DFT results

Task: estimate the r2SCAN+rVV10+SOC result for the neutral bismuth self-interstitial (Bi_i) in Bi2PdY6 (P31m, No. 157) (27-atom cell, from the pure elements) (remark: doubtful: it includes the strain energy of another functional's geometry).
Answer: ΔE_f -0.28 eV

Q: What does optB88-vdW give for GaAgCa2Se4 (I-42m, No. 121) (remark: doubtful: it includes the strain energy of another functional's geometry)?
A: The ΔE_f is -1.11 eV/atom.

Task: estimate the r2SCAN+rVV10 result for the (110) surface of CoCu2Al4 (C2/m) (7.9 Å film).
Answer: surface energy per unit area 1.45 J m-2

Task: estimate the r2SCAN result for In substituting for Ag in FePd9Ag2 (P4/mmm) (1 in 4).
Answer: a 3.935 angstrom, lattice parameter c 11.77 angstrom, average distance from the impurity site to the 12 nearest atoms 2.810 angstrom and relative variation of the volume per atom 0.603 %

Task: estimate the SOGGA11 result for Al15Ag2NiCo3 (Cm, No. 8) (remark: doubtful: it includes the strain energy of another functional's geometry).
Answer: alloy formation enthalpy from the R3m parent compounds CoNiAl5 and CoAgAl5 9.042 meV atom⁻¹

Task: estimate the MACE-MPA-0 (machine-learned potential) result for CoTi4 (I4/m, No. 87).
Answer: stiffness matrix element C44 35.19 GPa, Poisson's ratio (Voigt–Reuss–Hill average) 0.391, aggregate compressional wave velocity V_P 5.416 km s⁻¹, transverse elastic wave velocity in the polycrystal 2.290 km s⁻¹ and Θ_D (elastic) 310.7 K

Task: estimate the vdW-DF result for Ni2BaGe (11-20) (R-3m, No. 166) (4.1 Å film) (remark: doubtful).
Answer: N(E) within ~0.2 eV of E_F 0.516 states/eV per atom

Task: estimate the HSE06 result for NiPdTe (Pnma, No. 62).
Answer: calculated band-gap energy 0.00 eV

Q: What does r2SCAN+D3(BJ)-ATM give for an ultrathin sheet of BiSb2GaTe6 (Cm, No. 8) (1 layer)?
A: The valence band maximum below the vacuum level is 5.00 eV.

Task: estimate the PBEsol result for MoCaBa2O6 (010) (C2/m, No. 12) (11.7 Å film).
Answer: calculated band-gap energy 2.17 eV

Task: estimate the HSE06 result for a neutral vacancy on the nitrogen sublattice (V_N) (next to 2 Ge and 1 Si) in SnGe4SiN8 (I-4, No. 82) (28-atom cell).
Answer: mean outward NN displacement Δr around the defect -0.006 angstrom and maximum host-atom displacement Δr_max 0.212 angstrom

Task: estimate the HSE06 result for a scandium-on-titanium substitution (Sc_Ti) (site 2 of 2) in SnTi4C2P (P-6m2, No. 187) (1 in 16).
Answer: N(E) within ~0.4 eV of E_F 0.284 states/eV per atom

Q: What does HSE06 give for NaBe4As3 (R-3m)?
A: The calculated maximum gap around the Fermi energy is 1.205 eV and the calculated HOMO-LUMO energy gap ΔE_HL is 1.205 eV.

Q: What does r2SCAN give for the (100) surface of V5Ir (Cmmm) (6.4 Å film)?
A: The average distance from each atom to its closest neighbor is 2.507 angstrom, the extent of the slab's atomic coordinates along the surface normal is 4.357 angstrom and the separation of the closest pair of atoms is 2.463 angstrom.

Task: estimate the HISS result for a neutral vacancy on the niobium sublattice (V_Nb) in NbTeBr3 (P2/c, No. 13) (40-atom cell).
Answer: calculated maximum gap around the Fermi energy 1.255 eV, calculated HOMO-LUMO energy gap ΔE_HL 1.255 eV, total magnetic moment per cell 1 μ_B and maximum local spin moment 0.490 μ_B

Task: estimate the r2SCAN result for a neutral F vacancy (6-fold site) in Cs2KZrOF5 (I4mm) (30-atom cell).
Answer: mean outward NN displacement Δr around the defect 0.056 angstrom and maximum host-atom displacement Δr_max 0.056 angstrom

Q: What does SOGGA11 give for InHgTlBr6 (P312, No. 149) (remark: doubtful: it relaxed to a cell whose proportions differ from the given one's by over 8%)?
A: The ΔE_f is -0.76 eV/atom.

Task: estimate the PET-MAD-S 1.6 (machine-learned potential) result for SnGe8C (R3m, No. 160).
Answer: cell volume per atom 21.8 Å³/atom

Task: estimate the PET-MAD-S 1.6 (machine-learned potential) result for Sn5Sr (010) (Immm, No. 71) (10.4 Å film).
Answer: surface energy per unit area 0.59 J m-2

Task: estimate the PBEsol result for RhNiMo2Ti4 (P4/mmm, No. 123).
Answer: calculated band-gap energy 0.00 eV

Q: What does r2SCAN give for Zn2Ni3Ti (P-3m1, No. 164)?
A: The N(E) within ~0.4 eV of E_F is 0.664 states/eV per atom.

Q: What does PBEsol give for an iron-on-nickel substitution (Fe_Ni) in NiPd2Co (P-6m2, No. 187) (1 in 9)?
A: The ΔE_sub is -0.40 eV.

Q: What does HSE06 give for La6IrCo (R-3)?
A: The calculated band-gap energy is 0.00 eV.

Q: What does PET-OMAD-S (machine-learned potential) give for matlockite-type BaFI (100) (9.2 Å film)?
A: The surface energy per unit area is 0.32 J m-2.